First-principles data

With rev-vdW-DF2, we obtain for interstitial N in the Cu(100) subsurface (weakest-bound N at 5.1 atoms/nm² (3/cell), most stable subsurface site at depth ≤ 2.15 Å, others still adsorbed) a largest displacement of a host atom (in the cell, from all its N atoms together) of 1.19 Å and a strain energy of the host lattice (in the cell, from all its N atoms together) of 1.60 eV.

With rev-vdW-DF2, we obtain for the TS for O penetration into the Si/Ti-terminated TiSi(210) surface (axes b < c < a, 1.0 O atoms/nm², between its most stable site on the surface and that up to 2.15 Å deep) a largest displacement of a host atom of 0.73 Å and a strain energy of the host lattice of 1.51 eV.

With rev-vdW-DF2, we obtain for the TS for C hopping inward at the stepped Ru(101̄5) face (C at 1.0 at./nm², between its strongest binding sites on the surface and within 2.15 Å below it) a largest displacement of a host atom of 0.73 Å and a strain energy of the host lattice of 1.34 eV.

With rev-vdW-DF2, we obtain for the transition state for nitrogen diffusion into Si-terminated tetragonal WSi₂(112) (9.7 N/nm² (8/cell), weakest-bound adatom, surface ↔ subsurface (≤ 2.15 Å deep), most stable site of each, rest on the surface) (remark: the layer reconstructs the surface, and other reconstructions may be lower; the highest saddle may be that of a move along the surface) a largest displacement of a host atom (in the cell, from all its N atoms together) of 1.81 Å and a strain energy of the host lattice (in the cell, from all its N atoms together) of 5.90 eV.

Calculations on the transition state for diffusion of O into the Al-terminated θ-CuAl2(001) surface (O overlayer of 5.5 nm⁻² (4/cell), least-bound adatom between its lowest-energy sites at depth ≤ 2.15 Å and at 2.15–5 Å, the rest remaining on the surface) with rev-vdW-DF2 yield a largest displacement of a host atom (in the cell, from all its O atoms together) of 0.77 Å and a strain energy of the host lattice (in the cell, from all its O atoms together) of 1.42 eV.

Calculations on P adsorbed on Pd(100) (most favorable site, 1.6 P atoms nm⁻²) with rev-vdW-DF2 yield a largest displacement of a host atom of 0.24 Å and a strain energy of the host lattice of 0.44 eV.

With rev-vdW-DF2, we obtain for atomic F on the Rh(111) surface (the most weakly bound atom of an adsorbed layer of 5.3 F atoms/nm² (3 per cell), with the others left on the surface, most stable site) a largest displacement of a host atom (in the cell, from all its F atoms together) of 0.03 Å and a strain energy of the host lattice (in the cell, from all its F atoms together) of 0.07 eV.

Calculations on the TS for B hopping inward at the stepped Ir(211) face (B at 1.4 at./nm², between its strongest binding sites on the surface and within 2.15 Å below it) with rev-vdW-DF2 (remark: the saddle leads to a state with a displaced host atom) yield a largest displacement of a host atom of 1.55 Å and a strain energy of the host lattice of 2.06 eV.

Calculations on interstitial F in the Mo(111) subsurface (1.9 F/nm², most stable site at depth ≤ 2.15 Å) with rev-vdW-DF2 yield a largest displacement of a host atom of 1.14 Å and a strain energy of the host lattice of 2.23 eV.

With rev-vdW-DF2, we obtain for atomic F on the Si-terminated ZrSi2(021) surface (axes c < a < b, the most weakly bound atom of an adsorbed layer of 9.8 F atoms/nm² (6 per cell), with the others left on the surface, most stable site) a largest displacement of a host atom (in the cell, from all its F atoms together) of 0.62 Å and a strain energy of the host lattice (in the cell, from all its F atoms together) of 2.37 eV.

With rev-vdW-DF2, we obtain for atomic N on the Si-terminated C49-TiSi2(021) surface (axes a < c < b, the most weakly bound atom of an adsorbed layer of 9.8 N atoms/nm² (8 per cell), with the others left on the surface, most stable site) (remark: the real surface would probably be partly covered by its own adatoms; the layer reconstructs the surface, and other reconstructions may be lower; metastable, as a structure with one of the layer's atoms under the surface lies lower) a largest displacement of a host atom (in the cell, from all its N atoms together) of 1.33 Å and a strain energy of the host lattice (in the cell, from all its N atoms together) of 6.33 eV.

Calculations on subsurface interstitial O under the Si-terminated PtSi(011) surface (axes b < a < c, the most weakly bound atom of an adsorbed layer of 5.1 O atoms/nm² (4 per cell), with the others left on the surface, most stable site up to 2.37 Å deep) with rev-vdW-DF2 (remark: the layer reconstructs the surface, and other reconstructions may be lower; a whole plane shifted sideways, so it may depend on the slab's size; metastable, as a structure with a displaced host atom lies over 1 eV lower) yield a largest displacement of a host atom (in the cell, from all its O atoms together) of 1.73 Å and a strain energy of the host lattice (in the cell, from all its O atoms together) of 4.08 eV.